DFT results

crystal, symmetry, functional, bulk elastic modulus [GPa]
TaIr5P (tantalum iridium phosphide), P4/mmm, DFT-r2SCAN, 321